Simulation summary

Formula  System  Theory  Remark  Interlayer gap Δz between the interfacial atomic planes [Å]
rhombohedral-stacked WS2 bilayer in the AbA BcB configuration  at -4% biaxial strain, sites lettered from the bottom, anions in capitals  rev-vdW-DF2  not checked against measurements; sensitive to the choice of valence shells  3.101